{"compound": "triclinic NbTa4Ti2", "space_group": "P-1", "method": "r2SCAN+SOC", "DOS within ~0.4 eV of E_F [states/eV per atom]": 1.321}
{"compound": "CoPdNi2", "space_group": "P-6m2", "system": "(11-20) surface, 5.1 Å film", "method": "HSE06", "remark": "doubtful: the run may have ended in a false, metastable or unconverged electronic or spin state", "WF [eV]": 4.40}
{"compound": "orthorhombic Bi4PdNi3Zr4", "space_group": "Fmm2", "method": "SevenNet-0 (machine-learned potential)", "remark": "doubtful: it includes the strain energy of another functional's geometry", "ΔE_f [eV per atom]": -0.31}
{"compound": "tetragonal Ni4IrLa2Sb3", "space_group": "P-4m2", "method": "HSE06", "DOS within ~0.4 eV of E_F [states/eV per atom]": 0.625}
{"compound": "tetragonal Zn2PBr", "space_group": "P-4m2", "system": "Br-site S (SBr), 1 of 8 replaced", "method": "HSE06", "calculated widest band gap in the vicinity of the Fermi level [eV]": 2.255, "calculated HOMO-LUMO energy gap ΔE_HL [eV]": 0.000}
{"compound": "trigonal strontium phosphide", "space_group": "P-3m1", "system": "(10-10) surface plane, 8.8 Å thin film", "method": "r2SCAN", "ionisation energy [eV]": 3.25}
{"compound": "Pd3In", "space_group": "Pm-3m", "system": "Co substituting for In, 1 in 8", "method": "TM", "remark": "doubtful: it includes the strain energy of another functional's geometry", "substitution energy [eV]": 2.90}
{"compound": "cubic Mn2TaSi", "space_group": "Fm-3m", "system": "(1 1 0) surface plane, 8.2 Å thin film", "method": "optB86b-vdW", "total magnetic moment per atom [μB/atom]": 0.44}
{"compound": "monoclinic Cu4NiCo", "space_group": "Cm", "system": "(0 1 0) surface plane, 7.4 Å thin film", "method": "LDA", "total magnetic moment per atom [μB/atom]": 0.30}
{"compound": "tetragonal Ni9CoFe2", "space_group": "P4/mmm", "system": "Co-site Mn (MnCo), 1 of 4 replaced", "method": "PBEsol", "DOS within ~0.4 eV of E_F [states/eV per atom]": 1.007, "spin polarization near the Fermi level [%]": -62.08, "total magnetic moment per cell [μ_B]": 54.12, "maximum spin magnetic moment on a single atom [μ_B]": 3.195}
{"compound": "triclinic Sn3Ge3Si", "space_group": "P1", "system": "neutral Si vacancy (VSi) (site 1 of 2), cell size N_atoms = 42", "method": "PBEsol", "DOS within ~0.4 eV of E_F [states/eV per atom]": 0.184}
{"compound": "Ti5RuFe4", "space_group": "P4/mmm", "system": "Nb substituting for Ti (site 1 of 3), 1 in 20", "method": "r2SCAN", "remark": "doubtful", "DOS within ~0.4 eV of E_F [states/eV per atom]": 0.441}